Relaxed structures from a DFT study of Mn on In's site at the In core of the 90° Shockley partial in InP (F-43m)

They can include metastable forms and reference structures, such as a clean host or a free molecule. Learned potentials proposed many of the starting structures, and made any amorphous part.

The defect in the dipole's cell (In287MnP288, charge +3, net moment 5 μB), relaxed in r2SCAN:
576
Lattice="20.4103 -20.5032 0.021 22.9027 20.5032 -0.0398 0 0 16.707" pbc="T T T"
P 16.281 -14.099 0.014
P 23.509 -14.083 0.012
In 18.696 -13.238 0.013
P 11.419 -10.681 0.024
P 18.675 -10.678 0.009
P 25.873 -10.629 0.005
In 13.845 -9.817 0.01
In 21.086 -9.817 0.007
In 28.277 -9.795 0.005
P 21.138 -7.259 0.003
P 28.306 -7.247 0.006
In 16.336 -6.409 0.004
In 23.544 -6.386 0.002
In 30.707 -6.413 0.024
In 9.029 -6.308 0.008
P 30.786 -3.851 0.008
P 37.704 -3.926 0
P 16.47 -3.849 0.002
P 23.69 -3.828 -0.006
In 18.917 -2.996 -0.003
P 3.534 -0.456 0.033
P 19.271 -0.451 0.02
In 21.7 0.442 -0.006
P 36.88 2.932 -0.005
P 22.033 2.988 -0.009
In 24.46 3.87 -0.012
P 17.384 6.375 -0.001
P 24.587 6.427 -0.006
P 31.876 6.356 0.039
In 19.786 7.247 -0.008
In 34.302 7.236 -0.005
In 27.013 7.276 0
P 12.653 9.814 -0.011
P 19.824 9.804 0.002
P 27.069 9.845 -0.006
In 15.051 10.642 0.032
In 22.223 10.676 -0.01
In 29.493 10.709 0.008
P 22.186 13.239 -0.015
P 29.505 13.294 -0.016
In 17.401 14.03 -0.004
In 24.59 14.09 -0.023
In 19.649 17.492 -0.03
In 31.857 3.776 0.112
P 15.013 13.186 0.089
In 33.191 -3.08 0.29
P 33.939 -0.61 0.903
P 36.013 -0.629 1.743
Mn 11.334 0.663 1.929
P 12.762 -3.765 2.043
P 30.041 -0.49 2.002
P 15.539 -0.417 2.027
In 40.862 0.445 2.044
In 25.353 0.452 1.99
P 11.373 3.04 2.043
In 23.24 17.505 2.048
P 17.633 -17.512 2.092
In 20.035 -16.643 2.099
P 19.913 -14.093 2.098
P 27.079 -14.001 2.097
In 15.027 -13.281 2.103
In 22.309 -13.227 2.099
P 15.039 -10.701 2.101
P 22.286 -10.675 2.093
P 29.453 -10.656 2.091
In 31.864 -9.874 2.09
In 10.212 -9.788 2.112
In 17.462 -9.834 2.1
In 24.678 -9.799 2.094
P 17.521 -7.266 2.102
P 24.721 -7.25 2.087
P 31.849 -7.343 2.094
P 10.239 -7.193 2.102
In 19.946 -6.408 2.093
In 27.121 -6.404 2.087
In 12.681 -6.348 2.073
P 27.226 -3.85 2.074
P 5.263 -3.819 2.094
P 20.092 -3.848 2.093
In 36.522 -3.14 2.103
In 7.709 -3.016 2.094
In 15.25 -2.971 2.074
In 22.516 -2.968 2.077
In 29.623 -3.029 2.092
P 7.259 -0.432 2.122
P 22.902 -0.425 2.057
In 4.707 0.448 2.091
In 18.026 0.421 2.065
P 4.401 2.994 2.081
P 18.417 2.96 2.072
P 25.681 2.996 2.06
In 35.541 3.712 2.081
In 20.836 3.841 2.07
In 28.143 3.824 2.07
In 13.755 3.914 2.055
In 6.722 3.983 2.072
P 35.505 6.309 2.071
P 13.818 6.447 2.075
P 20.97 6.397 2.081
P 28.228 6.392 2.081
In 30.665 7.23 2.13
In 9.073 7.316 2.058
In 16.228 7.253 2.087
In 23.379 7.272 2.079
P 16.24 9.797 2.113
P 23.43 9.834 2.08
P 30.701 9.816 2.096
In 18.633 10.656 2.091
In 25.843 10.69 2.078
P 18.591 13.209 2.093
P 25.825 13.257 2.068
In 20.977 14.081 2.075
In 28.242 14.108 2.068
P 20.854 16.639 2.057
P 22.87 20.055 2.052
In 34.233 -6.528 2.224
P 33.027 2.884 2.25
P 34.172 -3.993 2.413
In 32.347 0.417 2.647
P 11.906 -0.365 4.049
In 28.815 0.432 4.034
In 37.093 0.425 3.993
P 26.424 -0.431 4.123
P 39.582 -0.44 4.06
In 21.684 0.438 4.14
P 14.861 2.989 4.146
P 22.032 2.983 4.149
P 36.853 2.967 4.15
In 39.291 3.832 4.133
In 24.463 3.852 4.145
In 10.345 3.991 4.132
P 24.469 16.65 4.138
In 19.651 17.524 4.133
P 21.24 -17.52 4.185
In 23.619 -16.638 4.197
P 16.277 -14.113 4.184
P 23.505 -14.093 4.189
In 18.692 -13.25 4.185
In 25.879 -13.201 4.199
P 11.418 -10.692 4.195
P 18.679 -10.691 4.181
P 25.852 -10.664 4.186
In 13.837 -9.802 4.184
In 21.088 -9.827 4.181
In 28.25 -9.842 4.179
P 21.143 -7.271 4.174
P 28.251 -7.308 4.178
P 13.876 -7.216 4.177
In 30.665 -6.576 4.188
In 16.318 -6.378 4.183
In 23.545 -6.394 4.173
In 9.023 -6.319 4.197
P 30.643 -4.057 4.165
P 37.716 -3.902 4.203
P 16.43 -3.806 4.189
P 23.684 -3.84 4.162
P 9.044 -3.701 4.194
In 3.972 -3.01 4.18
In 18.894 -2.974 4.172
In 26.088 -2.977 4.159
In 11.572 -2.93 4.16
P 3.598 -0.453 4.184
P 19.212 -0.425 4.164
In 1.16 0.437 4.156
In 14.465 0.45 4.163
In 7.888 0.722 4.246
P 29.34 2.95 4.18
P 7.924 3.196 4.188
In 17.28 3.836 4.166
P 31.869 6.347 4.242
P 17.384 6.39 4.18
P 24.589 6.414 4.159
P 10.252 6.509 4.163
In 34.302 7.221 4.164
In 12.661 7.31 4.164
In 19.788 7.25 4.171
In 27.013 7.268 4.164
P 12.644 9.84 4.174
P 19.825 9.805 4.175
P 27.066 9.839 4.164
In 15.058 10.623 4.209
In 22.223 10.676 4.169
In 29.489 10.703 4.177
P 22.186 13.236 4.162
P 29.498 13.29 4.16
In 17.403 14.046 4.186
In 24.589 14.088 4.155
In 31.839 3.767 4.332
P 15.033 13.159 4.264
In 32.93 -3.115 4.491
P 32.246 -0.628 5.127
P 30.165 -0.622 5.945
P 36.129 -0.502 6.137
In 40.838 0.431 6.148
P 20.103 -3.847 6.244
In 29.585 -3.116 6.238
In 22.524 -2.967 6.248
P 22.886 -0.424 6.22
In 25.31 0.465 6.226
P 18.448 2.974 6.249
P 25.657 3.006 6.242
In 20.864 3.844 6.242
In 28.104 3.85 6.238
In 23.39 7.268 6.249
P 25.811 13.244 6.245
In 20.985 14.097 6.247
In 28.225 14.087 6.247
P 20.856 16.657 6.224
In 23.245 17.518 6.226
P 22.885 20.071 6.196
P 17.611 -17.523 6.263
In 20.022 -16.66 6.272
P 19.904 -14.106 6.274
P 27.082 -14.025 6.29
In 15.07 -13.24 6.274
In 22.302 -13.239 6.279
P 15.057 -10.674 6.266
P 22.278 -10.686 6.272
P 29.451 -10.645 6.272
In 31.862 -9.855 6.291
In 10.214 -9.802 6.286
In 17.479 -9.823 6.265
In 24.669 -9.807 6.273
P 17.535 -7.261 6.253
P 24.708 -7.259 6.266
P 31.851 -7.321 6.299
P 10.232 -7.209 6.287
In 19.957 -6.403 6.258
In 27.109 -6.43 6.267
In 12.673 -6.345 6.276
P 27.19 -3.88 6.26
P 5.224 -3.845 6.272
P 12.736 -3.747 6.292
In 7.649 -3.01 6.262
In 36.517 -3.048 6.275
In 15.238 -2.925 6.292
P 7.161 -0.445 6.319
P 15.53 -0.366 6.34
In 4.7 0.448 6.29
In 18.03 0.436 6.27
In 11.353 0.651 6.255
P 4.4 2.993 6.263
P 11.434 3.144 6.271
In 35.635 3.836 6.28
In 6.737 3.949 6.324
In 13.865 3.94 6.27
P 20.982 6.402 6.255
P 28.215 6.41 6.259
P 35.553 6.396 6.255
P 13.833 6.469 6.253
In 30.65 7.25 6.307
In 9.062 7.326 6.257
In 16.244 7.275 6.276
P 16.247 9.815 6.299
P 23.43 9.829 6.255
P 30.694 9.825 6.272
In 18.645 10.66 6.265
In 25.842 10.677 6.253
P 18.605 13.209 6.265
In 34.245 -6.518 6.367
P 33.213 2.939 6.431
P 34.198 -3.977 6.485
In 33.845 0.464 6.821
P 26.607 -0.416 8.244
In 29.104 0.442 8.185
In 37.371 0.401 8.168
P 13.9 -7.25 8.338
In 16.338 -6.409 8.342
P 16.484 -3.849 8.324
P 23.692 -3.822 8.339
In 11.304 -3.017 8.314
In 18.929 -2.986 8.335
In 26.098 -2.945 8.339
P 10.516 -0.525 8.278
P 39.766 -0.454 8.28
P 19.311 -0.446 8.294
In 1.16 0.432 8.343
In 21.727 0.447 8.304
P 36.881 2.931 8.347
P 22.046 2.992 8.333
P 29.371 2.981 8.307
In 39.295 3.843 8.327
In 24.469 3.867 8.333
P 24.585 6.422 8.344
P 10.254 6.505 8.338
In 34.3 7.233 8.349
In 12.665 7.297 8.35
In 19.834 7.293 8.349
P 12.654 9.826 8.347
P 27.048 9.823 8.348
In 22.241 10.698 8.344
P 29.442 13.234 8.344
P 22.195 13.257 8.339
In 24.598 14.102 8.335
P 24.477 16.664 8.317
In 19.656 17.494 8.322
P 21.232 -17.523 8.359
In 23.614 -16.643 8.375
P 16.282 -14.104 8.365
P 23.512 -14.09 8.364
In 18.697 -13.243 8.364
In 25.883 -13.174 8.371
P 11.417 -10.685 8.381
P 18.678 -10.684 8.356
P 25.873 -10.632 8.359
In 13.843 -9.825 8.358
In 21.087 -9.818 8.358
In 28.273 -9.785 8.357
P 21.141 -7.259 8.35
P 28.304 -7.238 8.358
In 8.953 -6.41 8.379
In 23.545 -6.38 8.351
In 30.708 -6.413 8.377
P 37.709 -3.922 8.353
P 8.866 -3.841 8.385
P 30.786 -3.85 8.362
In 3.982 -2.991 8.372
P 3.621 -0.436 8.405
P 7.941 3.038 8.364
P 15.003 3.115 8.358
In 17.384 3.916 8.353
In 10.288 3.984 8.386
P 31.873 6.353 8.393
P 17.439 6.454 8.36
In 27.008 7.26 8.352
P 19.845 9.841 8.357
In 15.054 10.65 8.39
In 29.468 10.664 8.363
P 15.016 13.193 8.443
In 17.405 14.036 8.35
In 8.182 0.498 8.475
In 14.511 0.609 8.525
In 31.854 3.774 8.464
In 33.192 -3.08 8.643
P 33.938 -0.609 9.257
In 12.067 0.622 9.932
P 36.013 -0.626 10.095
P 12.78 -3.757 10.319
In 25.362 0.455 10.335
P 17.634 -17.512 10.444
In 20.037 -16.646 10.45
P 19.913 -14.095 10.45
P 27.08 -14.037 10.441
P 15.042 -10.708 10.447
P 22.285 -10.675 10.445
P 29.446 -10.636 10.443
In 31.862 -9.867 10.449
In 17.466 -9.839 10.445
In 24.676 -9.792 10.444
P 17.528 -7.272 10.437
P 31.85 -7.337 10.449
P 24.718 -7.242 10.439
In 19.95 -6.406 10.438
In 27.118 -6.397 10.441
In 12.687 -6.343 10.402
P 20.103 -3.844 10.43
P 27.222 -3.843 10.428
In 22.524 -2.959 10.424
In 29.621 -3.027 10.445
In 15.301 -2.949 10.398
P 30.032 -0.486 10.356
P 15.892 -0.45 10.403
P 22.915 -0.416 10.389
In 18.268 0.432 10.427
In 40.877 0.446 10.388
P 4.392 2.985 10.438
P 18.501 2.985 10.434
P 25.685 3 10.413
P 11.434 3.065 10.422
In 35.539 3.71 10.434
In 28.145 3.824 10.425
In 6.735 3.929 10.43
In 20.896 3.862 10.433
In 13.8 3.974 10.419
P 35.503 6.307 10.425
P 20.999 6.416 10.437
P 28.23 6.392 10.435
P 13.846 6.499 10.445
In 9.049 7.34 10.413
In 16.256 7.286 10.45
In 23.401 7.285 10.437
P 23.437 9.843 10.435
In 18.646 10.675 10.448
In 25.848 10.694 10.436
P 18.598 13.225 10.449
P 25.821 13.259 10.427
In 20.985 14.091 10.432
In 28.236 14.112 10.436
P 20.86 16.648 10.413
In 23.246 17.511 10.408
P 22.891 20.062 10.388
In 15.027 -13.286 10.453
In 22.31 -13.228 10.45
In 10.214 -9.79 10.474
P 10.241 -7.197 10.461
P 5.244 -3.823 10.466
In 36.523 -3.138 10.456
In 7.66 -2.931 10.506
In 4.807 0.45 10.509
In 30.667 7.227 10.487
P 16.252 9.825 10.471
P 30.703 9.811 10.451
In 34.234 -6.525 10.579
P 33.024 2.884 10.603
P 7.264 -0.379 10.657
P 34.173 -3.99 10.767
In 32.341 0.418 10.999
P 12.353 -0.433 12.252
In 37.095 0.426 12.343
P 39.585 -0.437 12.403
In 28.808 0.433 12.392
P 21.229 -17.518 12.541
In 23.612 -16.641 12.542
P 16.277 -14.111 12.538
P 23.503 -14.092 12.54
In 18.693 -13.247 12.536
In 25.879 -13.199 12.527
P 18.678 -10.688 12.534
P 25.849 -10.661 12.531
In 13.841 -9.807 12.528
In 21.087 -9.823 12.533
In 28.245 -9.833 12.534
P 21.138 -7.265 12.528
P 28.248 -7.3 12.532
P 13.885 -7.227 12.505
In 30.664 -6.572 12.543
In 16.33 -6.4 12.522
In 23.541 -6.387 12.528
In 9.041 -6.262 12.547
P 30.641 -4.053 12.519
P 16.466 -3.836 12.507
P 23.678 -3.831 12.519
In 3.965 -3.002 12.547
In 18.921 -2.978 12.517
In 26.085 -2.971 12.516
In 11.664 -2.905 12.46
P 3.566 -0.453 12.536
P 26.414 -0.424 12.483
In 1.148 0.439 12.512
In 14.751 0.396 12.494
In 21.777 0.443 12.515
P 14.921 2.97 12.477
P 22.062 2.993 12.522
P 29.339 2.951 12.538
P 36.853 2.967 12.502
P 7.89 3.102 12.514
In 17.309 3.843 12.507
In 39.292 3.833 12.485
In 24.485 3.862 12.509
In 10.251 4.004 12.488
P 17.407 6.397 12.533
P 24.602 6.423 12.52
P 10.254 6.527 12.488
In 34.303 7.22 12.52
In 12.657 7.324 12.525
In 19.805 7.258 12.523
In 27.024 7.279 12.521
P 19.832 9.812 12.531
P 27.078 9.85 12.52
P 12.645 9.854 12.532
In 22.229 10.681 12.525
In 29.501 10.72 12.53
P 22.188 13.239 12.519
P 29.52 13.308 12.515
In 17.405 14.05 12.543
In 24.59 14.09 12.515
P 24.465 16.65 12.502
In 19.651 17.526 12.488
P 11.421 -10.694 12.554
P 37.716 -3.898 12.558
P 9.091 -3.641 12.552
P 19.346 -0.441 12.553
P 31.87 6.347 12.6
In 15.059 10.631 12.567
P 15.035 13.166 12.62
In 31.838 3.767 12.688
In 32.928 -3.113 12.845
In 8.445 0.604 12.774
P 32.243 -0.626 13.48
In 10.949 0.612 14.09
P 30.162 -0.621 14.301
P 36.131 -0.5 14.489
In 40.821 0.432 14.5
P 11.412 3.093 14.535
In 13.801 3.898 14.547
P 22.859 20.067 14.544
P 17.606 -17.52 14.62
In 20.015 -16.654 14.626
P 19.902 -14.101 14.629
P 27.075 -14.002 14.627
In 15.07 -13.235 14.628
In 22.301 -13.235 14.627
P 15.056 -10.668 14.621
P 22.276 -10.681 14.626
P 29.451 -10.643 14.623
In 10.216 -9.786 14.64
In 17.479 -9.821 14.622
In 24.669 -9.807 14.622
In 31.859 -9.85 14.646
P 17.53 -7.259 14.615
P 24.705 -7.258 14.619
P 10.249 -7.19 14.628
In 12.697 -6.362 14.611
In 19.953 -6.403 14.617
In 27.107 -6.429 14.625
P 27.187 -3.879 14.616
P 5.255 -3.838 14.624
P 12.802 -3.79 14.592
P 20.099 -3.846 14.611
In 29.582 -3.115 14.593
In 7.681 -2.964 14.64
In 15.285 -2.986 14.61
In 22.522 -2.967 14.612
In 36.516 -3.046 14.63
P 22.9 -0.424 14.626
In 18.141 0.426 14.634
In 4.639 0.45 14.642
In 25.32 0.467 14.605
P 4.386 3 14.617
P 18.447 2.97 14.608
P 25.664 3.009 14.61
In 20.862 3.845 14.606
In 35.637 3.837 14.633
In 28.109 3.856 14.6
In 6.719 3.975 14.561
P 13.832 6.438 14.592
P 20.983 6.401 14.613
P 28.22 6.417 14.618
P 35.555 6.396 14.61
In 9.063 7.327 14.584
In 16.233 7.259 14.619
In 23.391 7.27 14.607
P 23.435 9.83 14.611
P 30.7 9.838 14.626
In 18.64 10.652 14.619
In 25.848 10.683 14.609
P 18.601 13.201 14.621
P 25.824 13.248 14.6
In 20.98 14.092 14.603
In 28.24 14.1 14.599
P 20.848 16.651 14.581
In 23.234 17.516 14.582
P 31.85 -7.316 14.654
In 34.244 -6.516 14.722
P 7.047 -0.447 14.666
P 15.698 -0.449 14.673
In 30.653 7.26 14.664
P 16.245 9.802 14.652
P 34.197 -3.974 14.839
P 33.214 2.939 14.785
In 33.846 0.464 15.173
P 11.74 -0.289 16.464
In 29.109 0.442 16.544
In 37.368 0.402 16.524
In 11.561 -2.853 16.648
P 39.76 -0.455 16.637
P 26.615 -0.42 16.614
In 14.319 0.458 16.623
In 10.342 3.975 16.641
P 21.228 -17.516 16.716
In 23.609 -16.632 16.717
In 25.88 -13.169 16.711
P 13.896 -7.242 16.704
P 9.052 -3.694 16.706
In 3.98 -3.002 16.706
In 26.096 -2.948 16.697
In 1.096 0.435 16.701
In 7.894 0.704 16.687
P 14.842 2.98 16.671
P 29.376 2.981 16.664
P 7.922 3.184 16.68
In 17.264 3.819 16.689
In 39.292 3.847 16.683
P 10.253 6.498 16.671
In 12.665 7.284 16.68
P 24.473 16.653 16.668
